Simulation summary

Task: estimate the rSCAN result for a 2D form of WS2.
Answer: lowest optical phonon frequency at Γ (imaginary shown as negative) 296.1 cm⁻¹

Task: estimate the DFT (PBE) result for SnGeO4 [Cmmm] (+1.5% biaxial strain in the (010) plane).
Answer: lowest optical phonon frequency at Γ (imaginary shown as negative) 131.9 cm⁻¹